DFT results

Crystal & System & Theory & Remark & Average in-plane stress (σ_xx + σ_yy)/2 (tensile > 0) [GPa] \\
\hline
wurtzite ZnTe & (0001) in-plane biaxial strain of -2.4% & AM05 & doubtful & -2.551 \\